First-principles data

crystal & symmetry & case & method & result \\
\hline
L21 Ni$_2$ZnGe(331) surface & - & no spin & r²SCAN & surface energy 1.29 J/m² \\
monoclinic NiIr$_3$O$_6$ & No. 10 & - & r²SCAN & formation energy -0.80 eV per atom \\
tetragonal Sc$_5$Hf$_2$Ta$_3$Os$_{10}$ & No. 139 & - & PBEsol & bulk modulus 236 GPa \\
trigonal TaRh$_2$B$_2$ & No. 152 & - & r²SCAN & volume 12.2 Å³ per atom \\